The (11-20) surface of SrCoSeO6 (space group P312) (9.7 Å film) was studied in r2SCAN meta-GGA, where its E_surf equals 0.72 J m⁻². Within r2SCAN meta-GGA, the FeCo₂Pt (100) surface (space group I4̄m2, No. 119) (d_slab = 7.2 Å) is found to have an E_surf of 2.27 J m⁻². Within DFT (PBEsol), the MoCu₄ (110) surface (space group I4/mmm, No. 139) (d_slab = 5.4 Å) is found to have an E_surf of 2.31 J m⁻². the PtCu₂ (001) surface (space group I4₁/amd, No. 141) (d_slab = 22.3 Å) was studied in r2SCAN+SOC, where its E_surf equals 1.93 J m⁻².